Simulation summary

vdW-DF2 gives La2RhCuC (P4/mmm) (on the lattice of La2RhAuC) an electronic density of states near the Fermi level (within about 0.2 eV) of 0.580 states/eV per atom.
PBEsol gives Zn2Be2Se3S (Cm) a lowest zone-center optical phonon frequency (negative if imaginary) of 62.67 cm⁻¹, a one-third of the trace of the high-frequency dielectric tensor of 6.487 and a static refractive index n(0) averaged over directions of 2.547.
vdW-DF2 predicts that SnAl3 (Pm-3m) has a formation energy of 0.22 eV/atom.
LDA gives Re2W2TeSSe6 (Pm) (remark: doubtful: it includes the strain energy of another functional's geometry) a formation energy of -0.36 eV/atom.